According to DFT (r2SCAN), Sc3Zr7C9 in P1 has a heat of formation of -0.9 eV/atom.
At the PBE0 level, Ba4SrO5 in I4/m shows a heat of formation of -2.6 eV/atom.
According to DFT (r2SCAN), OsIrAl3 in I4mm has a heat of formation of -0.8 eV/atom.
According to r2SCAN+D4, Ta$_{7}$S in P4/nmm, tetragonal has a heat of formation of -0.3 eV/atom.
According to DFT (r2SCAN), ordered Sn$_{0.1}$Ge$_{0.4}$Si$_{0.5}$ in I-4, tetragonal has a heat of formation of 0.0 eV/atom.
According to DFT (r2SCAN), Th$_{3}$Co$_{11}$B$_{4}$ in P6/mmm, hexagonal has a heat of formation of -0.3 eV/atom.
At the DFT (r2SCAN) level, Ca$_{2}$Eu(BO$_{3}$)$_{2}$ in C2/c, monoclinic shows a heat of formation of -3.1 eV/atom.
At the DFT (r2SCAN) level, Nb6O in C2/m shows a heat of formation of -0.6 eV/atom.
At the DFT (r2SCAN) level, Zr$_{7}$TiNi$_{7}$As$_{8}$H in Pm, monoclinic shows a heat of formation of -0.9 eV/atom.
At the DFT (r2SCAN) level, Bi$_{2}$CuO$_{4}$ in P4/ncc, tetragonal shows a heat of formation of -1.2 eV/atom.
At the DFT (r2SCAN) level, Zr$_{3}$Pt$_{2}$CuIn$_{2}$Sb in Cm, monoclinic shows a heat of formation of -0.8 eV/atom.
At the DFT (r2SCAN) level, Ti$_{4}$TaGe$_{3}$ in I4/mcm, tetragonal shows a heat of formation of -0.7 eV/atom.